| Crystal | System | Functional | Remark | Result |
|---|---|---|---|---|
| pristine TiN(100) | (cyclopentadienyl)tris(dimethylamido)zirconium adsorbed on a full inhibitor layer of aniline (bound by aniline → C6H6N* + ½ H2; 4.5 per nm²), 1.78 nm² cell, gas at 10 Pa | transition-state theory on rev-vdW-DF2//r2SCAN+rVV10 | not checked against measurements; its electronic state is in doubt; with estimated vibrations | log10 of the fractional coverage of physisorbed or chemisorbed intact molecules in equilibrium with the gas at 250 °C, not counting reactions -10.9 |
| Ru(0001), with a quarter layer of O in hcp hollows (2×2) | MoO2Cl2 adsorbed on a full inhibitor layer of (dimethylamino)trimethylsilane (bound by SiMe3(NMe2) → SiC3H9* + C2H6N*; 1.1 per nm²), 1.76 nm² cell, gas at 10 Pa | transition-state theory on r2SCAN+rVV10 | not checked against measurements; the inhibitors move aside, over an unknown barrier; with estimated vibrations | log10 of the fractional coverage of physisorbed or chemisorbed intact molecules in equilibrium with the gas at 400 °C, not counting reactions -0.9 |
| a-HfO₂ with an OH site density of 6.7 sites/nm² | trimethylgallium adsorbed on a full inhibitor layer of (dimethylamino)trimethylsilane (bound by SiMe3(NMe2) + H* → SiC3H9* + C2H7N; 2.5 per nm²), less one molecule per cell,, 1.19 nm² cell, gas at 10 Pa | transition-state theory on r2SCAN+rVV10 | not checked against measurements; one patch of a glass that a learned potential made; with estimated vibrations | log10 of the fractional coverage of physisorbed or chemisorbed intact molecules in equilibrium with the gas at 250 °C, not counting reactions -4.9 |
| bare Cu(111) | (2,4-dimethylpentadienyl)(ethylcyclopentadienyl)ruthenium adsorbed on a full inhibitor layer of aniline (bound by aniline → C6H6N* + ½ H2; 5.4 per nm²), less one molecule per cell,, 1.48 nm² cell, gas at 10 Pa | transition-state theory on rev-vdW-DF2//r2SCAN+rVV10 | not checked against measurements; with estimated vibrations | log10 of the fractional coverage of physisorbed or chemisorbed intact molecules in equilibrium with the gas at 250 °C, not counting reactions -10.5 |
| a-SiO₂ with an OH site density of 4.1 sites/nm² | bis(1-dimethylamino-2-propoxo)copper adsorbed on a full inhibitor layer of (dimethylamino)trimethylsilane (bound by SiMe3(NMe2) + H* → SiC3H9* + C2H7N; 2.8 per nm²), less one molecule per cell,, 1.45 nm² cell, gas at 10 Pa | transition-state theory on HSE06-D3(BJ)//r2SCAN+rVV10 | not checked against measurements; one patch of a glass that a learned potential made; the slab has a lower form; with estimated vibrations | log10 of the fractional coverage of physisorbed or chemisorbed intact molecules in equilibrium with the gas at 250 °C, not counting reactions -5.1 |
| clean molybdenum (110) surface | H2 adsorbed on a full inhibitor layer of benzenethiol (bound by PhSH → C6H5S* + ½ H2; 2.0 per nm²), 1.54 nm² cell, gas at 10 Pa | transition-state theory on r2SCAN+rVV10 | this method missed its lab check on layers' densities and losses; includes a rearrangement of the surface | log10 of the fractional coverage of physisorbed or chemisorbed intact molecules in equilibrium with the gas at 250 °C, not counting reactions -7.7 |
| clean tungsten (110) surface | MoOCl4 adsorbed on a full inhibitor layer of butanethiol (bound by BuSH → C4H9S* + ½ H2; 6.1 per nm²), less one molecule per cell,, 1.48 nm² cell, gas at 10 Pa | transition-state theory on r2SCAN+rVV10 | not checked against measurements; the reference layer relaxed to a lower form; with estimated vibrations | log10 of the fractional coverage of physisorbed or chemisorbed intact molecules in equilibrium with the gas at 400 °C, not counting reactions 0.0 |
| amorphous Si3N4 with 4.3 NH2 and 4.3 NH per nm², carrying the product of CoCp(CO)2 → Co(C5H5)(CO)* + CO | H2 adsorbed, 1.16 nm² cell, gas at 10 Pa | transition-state theory on HSE06-D3(BJ)//r2SCAN+rVV10 | not checked against measurements; one patch of a glass that a learned potential made; the precursor's own reaction is doubtful; the slab has a lower form | log10 of the fractional coverage of physisorbed or chemisorbed intact molecules in equilibrium with the gas at 250 °C, not counting reactions -7.9 |
| amorphous MoO3 with 4.1 OH per nm² (a model of molybdenum's native oxide), carrying the product of O-H* + Ru(EtCp)(dmpd) → O-Ru(EtCp)* + Hdmpd | H2 adsorbed, 1.46 nm² cell, gas at 10 Pa | transition-state theory on optB88-vdW//r2SCAN+rVV10 | not checked against measurements; one patch of a glass that a learned potential made; the precursor's own reaction is doubtful | log10 of the fractional coverage of physisorbed or chemisorbed intact molecules in equilibrium with the gas at 250 °C, not counting reactions -6.8 |